DFT results

compound; space group; case; functional; remark; result
orthorhombic Co₂PtNi; Pmmm; -; SOGGA; -; formation energy -0.03 eV/atom
tetragonal tin monocarbide; P-4m2; -; r²SCAN; -; volume 17.9 Å³/atom
monoclinic RbLi₃S₂; C2/m; +1.5% biaxial strain parallel to (100); HSE; -; calculated band gap 4.12 eV
rhombohedral RbYBiH; R3m; -; GGA-PBEsol; -; volume 36.1 Å³/atom
monoclinic Ge₆Se₅Te; C2/m; at 0.5 gigapascals; r²SCAN; -; volume 23.4 Å³/atom
AlGaSnBi2; I-4m2; -; PET-OMat-S (machine-learned potential); -; energy relative to the P4/nmm order -0.190 meV/atom
tetragonal NiPt₃; P4/nmm; at the lattice parameters of IrPt₃; r²SCAN; -; net magnetic moment 0.44 μB/atom
Co6RhNi; Pmm2; -; r²SCAN; -; formation energy 0.00 eV/atom
orthorhombic NiAu₂; Cmmm; Amm2 ordering; PBEsol+DMFT; -; "largest lasting moment of a d shell in the paramagnet 0.478 μB; largest instantaneous moment of a d shell 1.010 μB; mass enhancement of the quasiparticles 2.724"
monoclinic FeCo₂Pt₄Ni; P2/m; -; GGA-PBEsol; -; "lattice constant a 4.525 Å; lattice constant b 2.671 Å; lattice constant c 8.802 Å; density 16.15 g/cm³; mean distance to the nearest neighbour 2.623 Å; β of the conventional cell 101.7 °"
CuZnO2; Pmmn; -; MACE-MPA-0 (machine-learned potential); -; formation energy -0.95 eV/atom
hexagonal ReCo₃; P6₃/mmc; -; GGA-PBEsol; doubtful; density of states within about 0.2 eV of the Fermi level 1.192 states/eV per atom
Ba2BiTaO6; R-3; at 3 GPa; r²SCAN; -; volume 15.5 Å³/atom
rhombohedral Cd₇Se₃Te₄; R3m; under +1.2% shear between [1-100] and [0001]; bond-order (force field); -; "energy relative to the unstrained cell 0.237 meV/atom; shear stress 0.206 GPa"
orthorhombic chromium diarsenide; Pnn2; -; MN12-SX; -; largest spin moment on one atom 3.201 μB
trigonal CdHgZn₄S₆; P3m1; -; MACE-MPA-0+D3(BJ) (machine-learned potential); -; "elastic constant C44 14.81 GPa; Poisson's ratio (Hill average) 0.362; longitudinal speed of sound in a polycrystal 4.404 km/s; transverse speed of sound in a polycrystal 2.048 km/s; elastic Debye temperature 247.3 K"
monoclinic Mg₂Pb₃GeSn₂Te₈; C2/m; -; PET-MAD-S 1.6 (machine-learned potential); -; "shear modulus (Hill average) 23.45 GPa; Young's modulus (Hill average) 59.32 GPa; Poisson's ratio (Hill average) 0.265; longitudinal speed of sound in a polycrystal 3.331 km/s; transverse speed of sound in a polycrystal 1.883 km/s; elastic Debye temperature 197.6 K"
cubic NbMnRuGa; F-43m; -3% biaxial strain parallel to (001); r2SCAN+rVV10; -; "density of states within about 0.2 eV of the Fermi level 0.631 states/eV per atom; mean Fermi velocity 2.133 10⁵ m/s; spin polarisation near the Fermi level -90.21 %; largest spin moment on one atom 1.286 μB; energy relative to the unstrained cell 18.78 meV/atom; mean in-plane stress, positive in tension -7.565 GPa"
rhombohedral Ca₄RuO₆; R-3c; -; r²SCAN; -; volume 12.8 Å³/atom
Pd4Co4Si3Ge; I4mm; -; HSE; -; calculated band gap 0.00 eV
hexagonal MnCoGe; P6₃/mmc; -2.25% strain along the [11-20] axis, no transverse cell relaxation; GGA-PBEsol; -; "mean distance to the nearest neighbour 2.363 Å; shortest distance from Co to its first shell of neighbours 2.289 Å; longest distance from Co to its first shell of neighbours 2.640 Å"
tetragonal IrPtNi₄Al₆; I4mm; -; GGA-PBEsol; -; "elastic constant C33 238.0 GPa; elastic constant C44 123.3 GPa; Poisson's ratio (Hill average) 0.348; longitudinal speed of sound in a polycrystal 5.613 km/s; transverse speed of sound in a polycrystal 2.709 km/s; elastic Debye temperature 390.3 K"
cubic Mn3Ga; Fm-3m; at 1.5 GPa; GGA-PBEsol; -; volume 11.6 Å³/atom
rhombohedral IrCo₂PdGa₄; R-3m; -; GGA-PBEsol; -; net magnetic moment 0.19 μB/atom